formula; symmetry; case; theory; remark; formation enthalpy [eV/atom]; expt.
La4Ru3Cu; Pmm2; -; PBEsol; -; -0.12; -
Sr3Sc4O9; R3; -; HSE06; -; -3.42; -
Ir3RuTe8; R-3; -; PBEsol; -; -0.28; -
ZrTiSnS6; P3m1; -; optPBE-vdW; doubtful: it includes the strain energy of another functional's geometry; -1.21; -
Cd4Zn2S3Te3; P3m1; -; LDA; doubtful: it includes the strain energy of another functional's geometry; -0.52; -
La3LuSc2O9; P3m1; -; WC; doubtful: it includes the strain energy of another functional's geometry; -3.48; -
BaNa6As; R-3m; -; LAK; doubtful: it includes the strain energy of another functional's geometry; -0.13; -
Cs2NpCl6; Fm-3m; -; r2SCAN; -; -2.35; Cs2NpCl6 (P-3m1): formation enthalpy = -468.5 kcal/mol (298 K, solution calorimetry)
Bi2CuAgO4; P-6m2; -; PBEsol; -; -0.82; -
Ca3SrNb2O9; P-3m1; -; optB86b-vdW; doubtful: it includes the strain energy of another functional's geometry; -3.03; -
Sb2GaP2As; I4mm; -; revTPSS; -; 0.07; -
Mn5Pt2PdNi2; P4/mmm; -; MS-B86bl; doubtful: it includes the strain energy of another functional's geometry; -0.36; -
VPt2S2Se4; P3m1; ferromagnetic; LDA; doubtful: it includes the strain energy of another functional's geometry; -0.50; -
MgPb3S3Se; R3m; -; AM05; -; -0.67; -
In3Al3P2As4; P3m1; -; r2SCAN; -; -0.49; -
Ti4In2Sn5Ge; Cm; -; PBEsol; -; -0.26; -